Simulation summary

Formula; Case; Functional; Remark; ⁷³Ge NQCC (eQV_zz/h) [MHz]; net spin within the atom's Voronoi cell [electrons]
alpha-quartz GeO2; H_i, charge 0, spin 1/2, about C1 symmetry, nucleus: Ge with 4 O at 1.73 to 1.75 Å, 3.21 Å from the atom with the most spin; r2SCAN on HSE06 geometries; this charge is never the stable one; 12.9; 0.018